Simulation summary

low-density a-InGaZnO4 model with ρ = 5.53 g·cm⁻³, O atom (bonded to 1 In, 1 Ga and 1 Zn; 2.68 Å from the defect) at an O vacancy holding two H (charge +2; as one H on metal and a hydroxyl; the missing O was bonded to 1 Ga and 2 Zn; nearest metals Ga at 2.1 Å, Zn at 2.2 Å, Zn at 2.5 Å, Zn at 3.3 Å and Ga at 3.9 Å) by DFT (r2SCAN) (remark: such values missed their lab check; a learned potential made the glass) => oxygen-17 quadrupolar coupling C_Q 4.65 MHz, asymmetry η_Q of the quadrupole coupling tensor 0.74
M-phase (P21/c) HfO2 (-111) film with 5 layers of metal ions and vacuum on both sides, after adsorption of 1 NH3 per 44 Å² on each of the two surfaces by LDA on r²SCAN+rVV10 geometries (remark: not checked against measurements; sensitive to the arrangement of H) => vacuum-level difference ΔE_vac between the two sides (absolute value) 0.00 eV
AlH3(N(CH3)3)(ads) → AlH2(N(CH3)3)(ads) + H(ads) on Mo(110) by optB88-vdW//rev-vdW-DF2 (remark: the same calculation in rev-vdW-DF2 missed its lab check; it probably has a faster way to split) => intrinsic activation energy of the surface step, from the adsorbed reactant 0.10 eV, TS energy vs. gas-phase reactant -3.33 eV
reaction HCOOH* → HCO* + OH* on Ru(0001) precovered with 1.3 (EtCp) per nm², cell cross-section 1.59 nm^2 by r²SCAN+rVV10//rev-vdW-DF2 (remark: the same calculation in rev-vdW-DF2 missed its lab check on clean surfaces' barriers; an adsorbed state may be short-lived) => reverse activation energy relative to the separately adsorbed products 0.94 eV
otherwise hydrogen-terminated Si(110) surface, band of the bend of SiH bonded to three Si (2 modes per cell) at the reacting site after the step SiH3* → SiH* + H2(g) (at two bonded surface atoms (Si-SiH3 and Si-H)), supercell cross-section 1.3 nm² by r²SCAN+rVV10 (remark: the product may have lower forms) => harmonic frequency ω of the band's lowest-frequency mode 618 1/cm, harmonic vibrational frequency of the band's highest mode 638 1/cm
amorphous-phase In2O3, O atom (bonded to 4 In; 2.73 Å from the defect) at an O vacancy holding two H (charge 0; as two H on metals; the missing O was bonded to 4 In; nearest metals In at 2.0 Å, In at 2.1 Å, In at 2.9 Å, In at 3.2 Å and In at 3.6 Å) by HSE06 on r²SCAN geometries (remark: such values missed their lab check; a learned potential made the glass; the structure isn't a minimum in HSE06) => oxygen-17 quadrupolar coupling C_Q -2.26 MHz
amorphous SiO2 with 4.1 OH per nm², bis(ethylcyclopentadienyl)ruthenium adsorbed on a full inhibitor layer of butyltrihydroxysilane (bound by Si(nBu)(OH)3 + H* → SiC4H11O2* + H2O; 2.8 per nm²), 1.45 nm² cell by HSE06-D3(BJ)//r²SCAN+rVV10 (remark: not checked against measurements; one patch of a glass that a learned potential made; the slab has a lower form) => non-dissociative adsorption energy (negative if bound) -0.88 eV